Simulation summary

MoTaW$_{6}$ (P2/m, monoclinic) (ε$_{biax}$ = +2% in the (001) plane, all other strains zero) was studied in r2SCAN, where its density of states N(E) averaged over approximately E$_{F}$ ± 0.2 eV equals 0.388 states/eV per atom.
Within PW91, CoCu$_{3}$Ni$_{2}$Sn$_{2}$ (Pm, monoclinic) (uniaxial ε_[100] = +3%, ε$_{⊥}$ = 0) is found to have a density of states N(E) averaged over approximately E$_{F}$ ± 0.2 eV of 0.619 states/eV per atom.